DFT results

GGA-PBEsol predicts that the (100) surface plane of Ti2Ga5 (P4/mbm) (9.0 Å film) has a work function of 3.90 eV.
mBEEF predicts that the (101) surface of Ti2Pd3Ag (P4/mmm) (11.0 Å film) has a work function of 4.18 eV.
GGA-PBEsol predicts that a (110) film of MgNbCo2 (about 11 Å thick) has a work function of 4.31 eV.
optB86b-vdW gives the (110) surface of Sc2PdCuAl4 (Amm2) (8.8 Å film) a work function of 4.43 eV.
GGA-PBEsol gives the (100) surface plane of GdIr2Si2 (I4/mmm) (6.1 Å film) (remark: not the ground state) a work function of 4.41 eV.
GGA-PBEsol predicts that the (110) surface plane of IrIn2 (Fm-3m) (11.2 Å film) has a work function of 4.42 eV.
r2SCAN+SOC gives the (110) surface plane of CsCl-type LuCd (Pm-3m) (15.3 Å film) a work function of 3.89 eV.
TASK predicts that the (001) surface of Ir2Rh (I41/amd) (22.9 Å film) has a work function of 5.00 eV.
AM05 gives a (001) film of ScVSb (about 13 Å thick (on the ordered crystal's own axes), with Hf for the outermost Sc) a work function of 3.84 eV.
HLE17 gives the (10-10) surface plane of MoVC2 (P-3m1) (5.0 Å film) a work function of 5.10 eV.
r²SCAN predicts that the (0001) surface plane of Co2Ga2Sn (P-3m1) (9.7 Å film) has a work function of 4.81 eV.
r²SCAN predicts that the (11-20) surface plane of HfTi2C2 (R-3m) (7.9 Å film) has a work function of 3.25 eV.
HSE predicts that the (100) surface of Sc5Co2In4 (Pbam) (11.2 Å film) has a work function of 3.56 eV.
GGA-PBEsol gives the (001) surface plane of Sr2O5I (C2) (16.9 Å film) a work function of 3.69 eV.
r2SCAN+rVV10 predicts that the (100) surface plane of ScNi2Al2 (P4/nmm) (7.6 Å film) has a work function of 4.28 eV.
HSE predicts that the (110) surface of V3Mo2Rh (P4/mmm) (6.4 Å film) has a work function of 4.67 eV.
r2SCAN+SOC gives the (10-10) surface plane of Zr3Rh2PdAl3 (P-62m) (6.2 Å film) a work function of 3.70 eV.
HSE12 predicts that the (10-10) surface of MnHfSb2 (P-3m1) (13.7 Å film) (remark: doubtful) has a work function of 4.89 eV.
r2SCAN+SOC predicts that the (110) surface plane of Ta3W4Mo (P4/mmm) (9.0 Å film) has a work function of 4.78 eV.
HISS predicts that the (110) surface plane of CaMg4La5 (P4/mmm) (5.6 Å film) has a work function of 3.24 eV.
r²SCAN predicts that the (101) surface plane of PdAg4Zn5 (P4/mmm) (6.0 Å film) has a work function of 4.11 eV.
HSE06+D3(BJ) predicts that a sheet of NbMo2Se6 (Cm) (2 layers) has a work function of 5.67 eV.
r²SCAN gives the (10-11) surface plane of Rh4NiSi2 (R-3m) (10.3 Å film) a work function of 4.39 eV.
r2SCAN+SOC gives the (110) surface plane of Hf3In4 (P4/mbm) (14.3 Å film) a work function of 4.15 eV.
HSE predicts that the (10-10) surface plane of IST (In3SbTe2) (P-3m1) (3.7 Å film) (remark: doubtful: this k-mesh is coarse for a metal) has a work function of 4.40 eV.
r²SCAN gives the (100) surface plane of La3B4 (Immm) (4.8 Å film) a work function of 2.42 eV.
r2SCAN+SOC gives the (100) surface plane of ScPtAg (P4/nmm) (8.7 Å film) a work function of 3.77 eV.
HSE gives the (110) surface plane of Au8Ag3Ga2 (Cmmm) (20.9 Å film) a work function of 4.56 eV.
HSE gives the (101) surface plane of Zr3Fe2Rh (P4/mmm) (12.0 Å film) a work function of 3.57 eV.
HSE gives the (100) surface plane of MgLaGa2Al (I-4m2) (10.8 Å film) a work function of 3.91 eV.
HISS gives the (110) surface plane of TiTaIr2 (P4/mmm) (10.2 Å film) a work function of 4.64 eV.
GGA-PBEsol gives the (101) surface plane of L10 VIr (P4/mmm) (17.4 Å film) a work function of 4.60 eV.